* α-cristobalite SiO2(101) with a surface chlorine density of 4.9 nm⁻², etch step (*O)3SiCl + HF(g) → (*O)2SiClF + *OH (HF breaking the Si-O back bond), computational cell spanning 1.63 nm² in the surface plane: transition-state theory on r2SCAN+rVV10 (remark: this method missed its lab check on barriers) common logarithm of the rate in s⁻¹ per empty site for crossing the barrier from the gas at 1 Torr and 25 °C -13.8, common logarithm of the rate in s⁻¹ per empty site for crossing the barrier from the gas at 1 Torr and 250 °C -6.9, common logarithm of the rate in s⁻¹ per empty site for crossing the barrier from the gas at 1 Torr and 600 °C -3.1, log10 of the forward rate constant (s⁻¹) at 25 °C, starting from the adsorbed reactant -8.5, log10 of the forward rate constant (s⁻¹) at 250 °C, starting from the adsorbed reactant 0.1, log10 of the forward rate constant (s⁻¹) at 600 °C, starting from the adsorbed reactant 4.7
* Si(100)(2×1)-H, one H atop each dimer atom, etch step Cl2(g) → Cl (held as an anion, near the surface but with no covalent bond to it) + Cl (on its neighbour Si), with the surface's Si-Si parted (the first reaction of Cl2 near the Si-Si back bond of (*Si)2(*SiH)SiCl), simulation cell with a 1.18 nm² cross-section parallel to the surface: transition-state theory on rev-vdW-DF2//r2SCAN+rVV10 (remark: r2SCAN+rVV10 missed its lab check on barriers; a lower path may exist; a structure isn't fully relaxed; another bond may react more easily) log10 of the pseudo-first-order rate constant in s⁻¹ per free site, from the gas at 1 Torr and 25 °C -0.7, log10 of the pseudo-first-order rate constant in s⁻¹ per free site, from the gas at 1 Torr and 250 °C 0.7, log10 of the pseudo-first-order rate constant in s⁻¹ per free site, from the gas at 1 Torr and 600 °C 1.7, base-10 logarithm of the forward rate constant in s⁻¹ at 25 °C, with the adsorbed state as the initial state 4.8, base-10 logarithm of the forward rate constant in s⁻¹ at 250 °C, with the adsorbed state as the initial state 7.9, base-10 logarithm of the forward rate constant in s⁻¹ at 600 °C, with the adsorbed state as the initial state 9.6